Compound, Space group, System, Functional, "Hole density-of-states effective mass (HSE06, no SOC) [m_e]"
Ag2BeSiSe4, I-4, carriers: holes, "HSE06 without spin-orbit coupling, at 300 K", 1.33